Al4Pb [I4/m] was studied in TPSS, where its DOS near EF (about ±0.2 eV) equals 0.437 states/eV per atom. rock-salt HfN [Fm-3m] (+1.8% shear strain between [001] and [110]) was studied in MS2, where its DOS near EF (about ±0.2 eV) equals 0.293 states/eV per atom, its mean Fermi velocity ⟨vF⟩ equals 11.14 10⁵ m/s, its strain energy equals 1.495 meV/atom and its stress in shear equals 2.264 GPa. Cd4MgTe5 [R-3m] was studied in DFT (r2SCAN), where its DOS near EF (about ±0.2 eV) equals 0.334 states/eV per atom. Within DFT (PBEsol), TaPd2 [Immm] is found to have a DOS near EF (about ±0.2 eV) of 0.584 states/eV per atom, a mean Fermi velocity ⟨vF⟩ of 5.297 10⁵ m/s, a polarization-averaged intraband plasma energy of 5.627 eV and a product of resistivity and electron mean free path, averaged over directions of 9.116 10⁻¹⁶ Ω m². MoSi2-type Ti2Zn was studied in hybrid DFT (HSE06), where its DOS near EF (about ±0.2 eV) equals 0.577 states/eV per atom and its mean Fermi velocity ⟨vF⟩ equals 4.068 10⁵ m/s. Within DFT (LDA), ScHfIr2 [P4/mmm] is found to have a DOS near EF (about ±0.2 eV) of 0.424 states/eV per atom and a mean Fermi velocity ⟨vF⟩ of 5.466 10⁵ m/s. Within MS-PBEl, Ti2PtPd [P4/mmm] is found to have a DOS near EF (about ±0.2 eV) of 1.055 states/eV per atom and a mean Fermi velocity ⟨vF⟩ of 3.843 10⁵ m/s. Within DFT (PBEsol), ZrRh2Cu [P4/mmm] is found to have a DOS near EF (about ±0.2 eV) of 0.859 states/eV per atom, a mean Fermi velocity ⟨vF⟩ of 2.988 10⁵ m/s, a GH of 90.49 GPa, an aggregate Young's modulus Y (VRH) of 237.0 GPa, a C11 of 293.4 GPa and a C12 of 150.7 GPa. Within BLYP, VPd2Al [Fm-3m] (remark: not the ground state) is found to have a DOS near EF (about ±0.2 eV) of 1.156 states/eV per atom, a mean Fermi velocity ⟨vF⟩ of 2.400 10⁵ m/s, a degree of spin polarisation around EF of 53.89 % and a max. atomic spin moment ms of 1.845 μB. Within DFT (r2SCAN), TiGaN2 [R3m] is found to have a DOS near EF (about ±0.2 eV) of 0.319 states/eV per atom. Within HSE12s, Nb2Pd [Fmmm] (-0.5% biaxial strain in the (100) plane) is found to have a DOS near EF (about ±0.2 eV) of 0.566 states/eV per atom, a mean Fermi velocity ⟨vF⟩ of 6.036 10⁵ m/s, a strain energy of 0.414 meV/atom and an average of the two in-plane principal stresses (tension taken as positive) of -0.776 GPa. Ti3Ge5As [C2] was studied in optPBE-vdW, where its DOS near EF (about ±0.2 eV) equals 0.400 states/eV per atom. Within r2SCAN-L, LaY2NC2 [P-3m1] (+2% (0001) biaxial strain, out-of-plane dimension fixed) is found to have a DOS near EF (about ±0.2 eV) of 1.058 states/eV per atom, a strain energy of 10.93 meV/atom and an average of the two in-plane principal stresses (tension taken as positive) of 5.318 GPa. WMoRu5Ir [Amm2] was studied in DFT (LDA), where its DOS near EF (about ±0.2 eV) equals 0.865 states/eV per atom. Within DFT (r2SCAN), YCo2NiB [P4/mmm] is found to have a DOS near EF (about ±0.2 eV) of 0.157 states/eV per atom. Pt3SeS3Te2 [P3m1] (+2.4% (0001) biaxial strain, out-of-plane dimension fixed) was studied in MS-PBEl, where its DOS near EF (about ±0.2 eV) equals 0.372 states/eV per atom. Within r2SCAN-L, TaW3CN3 [Pmm2] is found to have a DOS near EF (about ±0.2 eV) of 0.395 states/eV per atom. Within WC, TaGe2 [P4/nmm] is found to have a DOS near EF (about ±0.2 eV) of 0.377 states/eV per atom. Within r2SCAN+SOC, W4Ru [I4/m] is found to have a DOS near EF (about ±0.2 eV) of 0.768 states/eV per atom. Within LAK, WAl2Cu [P4/mmm] (on the lattice of WPt2Cu) is found to have a DOS near EF (about ±0.2 eV) of 0.528 states/eV per atom. Within hybrid DFT (HSE06), Mg2CoZn2Hg [C2/m] is found to have a DOS near EF (about ±0.2 eV) of 0.371 states/eV per atom. Within r2SCAN+D3(BJ), HfTa2N [P4/nmm] is found to have a DOS near EF (about ±0.2 eV) of 0.611 states/eV per atom. Within rSCAN, niobium disilicide [Cmcm] (+2.4% biaxial strain parallel to (001)) is found to have a DOS near EF (about ±0.2 eV) of 0.396 states/eV per atom. Sc2Si [P-62m] was studied in TPSS, where its DOS near EF (about ±0.2 eV) equals 1.268 states/eV per atom. Within DFT (r2SCAN), ordered BaMg1.5Zn0.5 [R-3m] is found to have a DOS near EF (about ±0.2 eV) of 1.012 states/eV per atom, a polarization-averaged intraband plasma energy of 3.592 eV, an intraband plasma frequency ωp (E ∥ ab) of 3.442 eV, a free-carrier plasma energy in the c direction of 3.873 eV, a product of resistivity and electron mean free path, averaged over directions of 14.26 10⁻¹⁶ Ω m² and a ρ0λ within the basal plane of 15.83 10⁻¹⁶ Ω m². YOs2P2 [I4/mmm] was studied in SG4, where its DOS near EF (about ±0.2 eV) equals 0.336 states/eV per atom. Au2CuSi [P4/mmm] was studied in DFT (r2SCAN), where its DOS near EF (about ±0.2 eV) equals 0.281 states/eV per atom, its mean Fermi velocity ⟨vF⟩ equals 9.819 10⁵ m/s, its polarization-averaged intraband plasma energy equals 7.366 eV, its intraband plasma frequency ωp (E ∥ ab) equals 7.475 eV, its free-carrier plasma energy in the c direction equals 7.143 eV and its product of resistivity and electron mean free path, averaged over directions equals 9.837 10⁻¹⁶ Ω m². Within HSE12, SrCaMg4Si2Sn2 [Amm2] is found to have a DOS near EF (about ±0.2 eV) of 0.200 states/eV per atom. Within optB88-vdW, V3P [Pm-3n] is found to have a DOS near EF (about ±0.2 eV) of 0.713 states/eV per atom. SnGe [Cmcm] (on the lattice of AlGe) was studied in DFT (PBEsol), where its DOS near EF (about ±0.2 eV) equals 0.448 states/eV per atom, its mean Fermi velocity ⟨vF⟩ equals 11.57 10⁵ m/s, its polarization-averaged intraband plasma energy equals 9.745 eV and its product of resistivity and electron mean free path, averaged over directions equals 7.236 10⁻¹⁶ Ω m². Within mBEEF, Cu6MgAl [Fm-3m] (using the Pt6MgAl cell parameters) is found to have a DOS near EF (about ±0.2 eV) of 0.322 states/eV per atom. Within DFT (r2SCAN), TiVGaAl [Pmmm] is found to have a DOS near EF (about ±0.2 eV) of 0.610 states/eV per atom and a mean Fermi velocity ⟨vF⟩ of 4.260 10⁵ m/s.